Compound; Space group; Functional; √⟨u²⟩ per Cartesian component for Na at 298 K [Å]; √⟨u²⟩ per Cartesian component for Bi at 298 K [Å]; √⟨u²⟩ per Cartesian component for O at 298 K [Å]
Na3BiO4; P2/c; DFT (r2SCAN); 0.113; 0.067; 0.086